DFT results

1. Ir (iridium) (Fm-3m), freestanding NW (wire axis ∥ [110], D = 1.24 nm), 23 atoms/cell, 300 K, I ∥ wire axis: PBEsol on rescaled r2SCAN geometries (remark: not checked against measurements; functionals differ widely on its moments; its moments gain little, and may vanish with more k-points) ballistic conductance G with a rigid -0.2 eV shift of the Fermi level 25.5 G₀, ballistic conductance G with a rigid -0.1 eV shift of the Fermi level 25.7 G₀, ballistic conductance G with a rigid +0.1 eV shift of the Fermi level 26.2 G₀, ballistic conductance G with a rigid +0.2 eV shift of the Fermi level 25.6 G₀
2. Ru (P63/mmc), free-standing 1.15 nm diameter [10-10] nanowire, 36 atoms per repeat, 300 K, current along the wire: RPBE on rescaled r2SCAN geometries (remark: not checked against measurements; functionals differ widely on its moments) ballistic conductance 7.05 G₀, Sharvin conductance per unit cross section GSh/A 0.515 ×10¹⁵ S/m², ballistic conductance per unit area relative to bulk 0.373, relative conductivity σ/σ_bulk (constant-τ approximation, same τ for both) 0.107, percentage of ballistic conductance carried by majority-spin electrons 45 %
3. Al (aluminum) (Fm-3m), freestanding NW (wire axis ∥ [110], D = 0.66 nm), 6 atoms/cell, 300 K, I ∥ wire axis: PBEsol on rescaled r2SCAN geometries (remark: not checked against measurements) ballistic conductance 9.84 G₀, Sharvin conductance per unit cross section GSh/A 2.23 ×10¹⁵ S/m², ballistic conductance per unit area relative to bulk 1.53, relative conductivity σ/σ_bulk (constant-τ approximation, same τ for both) 1.20
4. WC (tungsten carbide) (P-6m2), freestanding NW (wire axis ∥ [10-10], D = 0.97 nm), longitudinal transport at 300 K, one 36-atom W18C18 unit per period: PBEsol + non-self-consistent spin-orbit coupling on rescaled r2SCAN geometries (remark: not checked against measurements; a slightly lower magnetic state may exist) ballistic conductance G with a rigid -0.2 eV shift of the Fermi level 1.98 G₀, ballistic conductance G with a rigid -0.1 eV shift of the Fermi level 1.75 G₀, ballistic conductance G with a rigid +0.1 eV shift of the Fermi level 2.34 G₀, ballistic conductance G with a rigid +0.2 eV shift of the Fermi level 2.04 G₀
5. Ru2Si (Pnma), freestanding NW (wire axis ∥ [001], D = 0.45 nm), longitudinal transport at 300 K, one 9-atom Ru6Si3 unit per period: DFT (r2SCAN) (remark: not checked against measurements; partly reconstructed from the ideal cut; magnetic here, unlike the bulk, perhaps spuriously; a lower magnetic state may have been missed) ballistic conductance G with a rigid -0.2 eV shift of the Fermi level 1.09 G₀, ballistic conductance G with a rigid -0.1 eV shift of the Fermi level 0.515 G₀, ballistic conductance G with a rigid +0.1 eV shift of the Fermi level 0.546 G₀, ballistic conductance G with a rigid +0.2 eV shift of the Fermi level 1.46 G₀
6. Al3Sc (scandium trialuminide) (Pm-3m), freestanding NW (wire axis ∥ [100], D = 2.16 nm), longitudinal transport at 300 K, one 88-atom Al66Sc22 unit per period: RPBE on rescaled r2SCAN geometries (remark: not checked against measurements; the k-mesh may miscount a channel) ballistic conductance G with a rigid -0.2 eV shift of the Fermi level 21.2 G₀, ballistic conductance G with a rigid -0.1 eV shift of the Fermi level 17.9 G₀, ballistic conductance G with a rigid +0.1 eV shift of the Fermi level 19.3 G₀, ballistic conductance G with a rigid +0.2 eV shift of the Fermi level 18.8 G₀
7. PtAl (P2_13), freestanding NW (wire axis ∥ [110], D = 1.5 nm), longitudinal transport at 300 K, one 84-atom Al42Pt42 unit per period: RPBE on rescaled r2SCAN geometries (remark: not checked against measurements; functionals differ widely on its moments; the k-mesh may miscount a channel) ballistic conductance 4.52 G₀, Sharvin conductance per unit cross section GSh/A 0.193 ×10¹⁵ S/m², ballistic conductance per unit area relative to bulk 0.853, relative conductivity σ/σ_bulk (constant-τ approximation, same τ for both) 0.374, percentage of ballistic conductance carried by majority-spin electrons 51 %
8. NbP (niobium phosphide) (I4_1md), freestanding NW (wire axis ∥ [100], D = 1.21 nm), longitudinal transport at 300 K, one 24-atom Nb12P12 unit per period: PBEsol on rescaled r2SCAN geometries (remark: not checked against measurements) ballistic conductance G with a rigid -0.2 eV shift of the Fermi level 5.15 G₀, ballistic conductance G with a rigid -0.1 eV shift of the Fermi level 5.46 G₀, ballistic conductance G with a rigid +0.1 eV shift of the Fermi level 7.17 G₀, ballistic conductance G with a rigid +0.2 eV shift of the Fermi level 7.33 G₀
9. Pt (Fm-3m), free-standing 1.95 nm diameter [110] nanowire, 55 atoms per repeat, 300 K, current along the wire: RPBE on rescaled PBEsol geometries (remark: not checked against measurements; the k-mesh may miscount a channel) ballistic conductance 51.4 G₀, Sharvin conductance per unit cross section GSh/A 1.28 ×10¹⁵ S/m², ballistic conductance per unit area relative to bulk 0.639, relative conductivity σ/σ_bulk (constant-τ approximation, same τ for both) 0.422
10. TiN (Fm-3m), free-standing 0.79 nm diameter [111] nanowire, 38 atoms per repeat, as Ti19N19, 300 K, current along the wire: RPBE on rescaled r2SCAN geometries (remark: not checked against measurements; very sensitive to the Fermi level; the k-mesh may miscount a channel) ballistic conductance 1.38 G₀, Sharvin conductance per unit cross section GSh/A 0.213 ×10¹⁵ S/m², ballistic conductance per unit area relative to bulk 0.165, relative conductivity σ/σ_bulk (constant-τ approximation, same τ for both) 0.0314, percentage of ballistic conductance carried by majority-spin electrons 97 %
11. Au (gold) (Fm-3m), freestanding NW (wire axis ∥ [111], D = 1.47 nm), 69 atoms/cell, 300 K, I ∥ wire axis: PBEsol on rescaled r2SCAN geometries (remark: not checked against measurements; the k-mesh may miscount a channel) ballistic conductance G with a rigid -0.2 eV shift of the Fermi level 13.6 G₀, ballistic conductance G with a rigid -0.1 eV shift of the Fermi level 13.7 G₀, ballistic conductance G with a rigid +0.1 eV shift of the Fermi level 10.5 G₀, ballistic conductance G with a rigid +0.2 eV shift of the Fermi level 12.8 G₀
12. Mo (molybdenum) (Im-3m), freestanding NW (wire axis ∥ [100], D = 1.01 nm), 16 atoms/cell, 300 K, I ∥ wire axis: RPBE on rescaled r2SCAN geometries (remark: not checked against measurements) ballistic conductance G with a rigid -0.2 eV shift of the Fermi level 10.0 G₀, ballistic conductance G with a rigid -0.1 eV shift of the Fermi level 11.8 G₀, ballistic conductance G with a rigid +0.1 eV shift of the Fermi level 13.6 G₀, ballistic conductance G with a rigid +0.2 eV shift of the Fermi level 16.4 G₀
13. Co (cobalt) (P6_3/mmc), freestanding NW (wire axis ∥ [10-10], D = 0.93 nm), 28 atoms/cell, 300 K, I ∥ wire axis: DFT (PBEsol) (remark: not checked against measurements) ballistic conductance 7.89 G₀, Sharvin conductance per unit cross section GSh/A 0.898 ×10¹⁵ S/m², ballistic conductance per unit area relative to bulk 0.826, relative conductivity σ/σ_bulk (constant-τ approximation, same τ for both) 0.792, percentage of ballistic conductance carried by majority-spin electrons 51 %
14. RhAl (Pm-3m), free-standing 1.2 nm diameter [110] nanowire, 36 atoms per repeat, as Al18Rh18, 300 K, current along the wire: RPBE on rescaled r2SCAN geometries (remark: not checked against measurements; a slightly lower magnetic state may exist) ballistic conductance 10.3 G₀, Sharvin conductance per unit cross section GSh/A 0.689 ×10¹⁵ S/m², ballistic conductance per unit area relative to bulk 1.64, relative conductivity σ/σ_bulk (constant-τ approximation, same τ for both) 0.958
15. RuAl (ruthenium aluminide) (Pm-3m), freestanding NW (wire axis ∥ [110], D = 0.57 nm), longitudinal transport at 300 K, one 8-atom Al4Ru4 unit per period: PBEsol + non-self-consistent spin-orbit coupling on rescaled r2SCAN geometries (remark: not checked against measurements; functionals differ widely on its moments; its moments gain little, and may vanish with more k-points; very sensitive to the Fermi level; run without spin, though it may be magnetic) ballistic conductance 2.04 G₀, Sharvin conductance per unit cross section GSh/A 0.630 ×10¹⁵ S/m², ballistic conductance per unit area relative to bulk 0.472, relative conductivity σ/σ_bulk (constant-τ approximation, same τ for both) 0.155
16. IrAl (Pm-3m), freestanding NW (wire axis ∥ [111], D = 0.81 nm), longitudinal transport at 300 K, one 20-atom Al10Ir10 unit per period: DFT (r2SCAN) (remark: not checked against measurements; very sensitive to the Fermi level) ballistic conductance 2.77 G₀, Sharvin conductance per unit cross section GSh/A 0.414 ×10¹⁵ S/m², ballistic conductance per unit area relative to bulk 1.35, relative conductivity σ/σ_bulk (constant-τ approximation, same τ for both) 0.432